Computed values

With transition-state theory on RPBE//r2SCAN+rVV10, we obtain for the reaction GeH2* → GeH* + H* (decomposition of an adsorbed fragment; the group's H moves to a surface Ge atom that is two bonds from its site) bridging the two atoms of one dimer (Ge and Ge) on (001)-(2×1) surface of Ge, clean away from the reaction site (2.56 nm² surface cell) (remark: r2SCAN+rVV10 missed its lab check on barriers) a log10 of the rate constant of crossing the barrier in s⁻¹ (300 °C) of 6.1, a log10 of the rate constant of crossing the barrier in s⁻¹ (400 °C) of 7.2 and a log10 of the rate constant of crossing the barrier in s⁻¹ (500 °C) of 7.9.
With r2SCAN on HSE06 geometries, we obtain for a vacancy of O next to a vacancy of Si in Si2N2O (space group Cmc21) (charge -1, spin 1/2, about C1 symmetry, nucleus: Si with 3 N at 1.63 to 1.78 Å and 1 O at 1.67 Å, 4.45 Å from the atom with the most spin) a net spin on the atom (in its Voronoi cell) of 0.006 electrons.
Calculations on an O atom (neighbours In at 2.02 Å (which has 5 O), In at 2.14 Å (6 O), In at 2.14 Å (6 O)) in amorphous oxide with a metal composition of In:Ga:Zn = 2:1:1 (quenched structure 2, no defects) with HSE06 ΔSCF on r2SCAN geometries (remark: not checked against measurements; a learned potential made the glass) yield a core-level O 1s binding-energy shift (relative to its element's mean in the defect-free film) of -0.50 eV.
With r²SCAN, we obtain for interstitial hydrogen (H_i) in gallium(III) phosphide (in the lowest-lying minimum on its diffusion path) (remark: not checked against measurements) a relaxation volume (charge +1, Fermi level at the valence band top) of 11.7 Å³ and a relaxation volume (charge +1, Fermi level at the conduction band bottom) of 8.7 Å³.